When Ba2Cu2O6Sb (C2/m, #12) is calculated with hybrid DFT (HSE06), the largest unsigned sphere-projected magnetic moment among copper sites is 0.35 μ_B.